{"formula": "Na2AgAs2", "sg": "C2/m", "xc": "r2SCAN meta-GGA", "energy of formation [eV/atom]": -0.4}
{"formula": "monoclinic Al2S3", "sg": "Cc, monoclinic", "case": "spin polarization neglected", "xc": "r²SCAN+rVV10", "energy of formation [eV/atom]": -1.2, "experiment": "Al2S3 (P61): formation enthalpy -724 kJ/mol, or -1.501 eV/atom (single crystal, 298 K)"}
{"formula": "tetragonal Mg2Pt6B", "sg": "P4/mmm, tetragonal", "xc": "r2SCAN meta-GGA", "energy of formation [eV/atom]": -0.6}
{"formula": "orthorhombic Hf5Ge4", "sg": "Pnma, orthorhombic", "xc": "r2SCAN meta-GGA", "energy of formation [eV/atom]": -0.8}
{"formula": "orthorhombic BaDy2MnO5", "sg": "Pnma, orthorhombic", "xc": "r²SCAN+U", "energy of formation [eV/atom]": -3.3}
{"formula": "orthorhombic Sr3Zn4Ge4", "sg": "Immm, orthorhombic", "xc": "r2SCAN meta-GGA", "energy of formation [eV/atom]": -0.5}
{"formula": "tetragonal Ba3GeO5", "sg": "P4/ncc, tetragonal", "xc": "r2SCAN meta-GGA", "energy of formation [eV/atom]": -2.7}
{"formula": "cubic ordered Mg0.0625Cd0.9375O", "sg": "Im-3m, cubic", "xc": "HSE06 hybrid DFT", "energy of formation [eV/atom]": -1.1}
{"formula": "Ti6GaSb", "sg": "Amm2", "xc": "r2SCAN meta-GGA", "energy of formation [eV/atom]": -0.4}
{"formula": "monoclinic Mg2MnNb2O8", "sg": "C2/c, monoclinic", "xc": "r²SCAN+U", "energy of formation [eV/atom]": -2.9}
{"formula": "monoclinic Li2Mg3Cl8", "sg": "C2/m, monoclinic", "xc": "r²SCAN+rVV10", "energy of formation [eV/atom]": -2.2}
{"formula": "tetragonal Y2Cd", "sg": "I4/mmm, tetragonal", "xc": "r2SCAN meta-GGA", "energy of formation [eV/atom]": -0.3}
{"formula": "orthorhombic Zn2TiO4", "sg": "Pnma, orthorhombic", "xc": "r2SCAN meta-GGA", "energy of formation [eV/atom]": -2.3, "experiment": "Zn2TiO4 (spinel, Fd-3m): formation enthalpy -1652.1 kJ/mol, or -2.4461 eV/atom (298.15 K)"}
{"formula": "hexagonal Ru7B3", "sg": "P63mc, hexagonal", "xc": "GGA-PBEsol", "energy of formation [eV/atom]": -0.1}
{"formula": "rhombohedral Mg2P2Se6", "sg": "R-3, rhombohedral", "xc": "vdW-DF-cx", "energy of formation [eV/atom]": -0.6}
{"formula": "orthorhombic MgCdGa", "sg": "Pnma, orthorhombic", "xc": "r²SCAN+rVV10", "energy of formation [eV/atom]": -0.1}
{"formula": "rhombohedral LaWN3", "sg": "R3c, rhombohedral", "xc": "HSE06+D3", "energy of formation [eV/atom]": -1.1}
{"formula": "hexagonal NaAu2Zn3", "sg": "P6/mmm, hexagonal", "xc": "r2SCAN meta-GGA", "energy of formation [eV/atom]": -0.3}
{"formula": "cubic MgSc2O4", "sg": "Fd-3m, cubic", "xc": "r²SCAN+U+rVV10", "energy of formation [eV/atom]": -3.6}
{"formula": "orthorhombic AgInS2", "xc": "r²SCAN+rVV10", "energy of formation [eV/atom]": -0.6}
{"formula": "triclinic RuIn3Al8Sb12", "sg": "P1, triclinic", "xc": "r²SCAN+rVV10", "energy of formation [eV/atom]": -0.1}
{"formula": "cubic Ba24W6AsBrO48", "sg": "Fm-3m, cubic", "case": "spin polarization neglected", "xc": "HSE06 hybrid DFT", "energy of formation [eV/atom]": -2.4}
{"formula": "triclinic Hg8Cd3MnTe12", "sg": "P1, triclinic", "xc": "r²SCAN+rVV10", "energy of formation [eV/atom]": -0.3}
{"formula": "monoclinic ScTeSe4", "sg": "C2/m, monoclinic", "xc": "r²SCAN+rVV10", "energy of formation [eV/atom]": -0.7}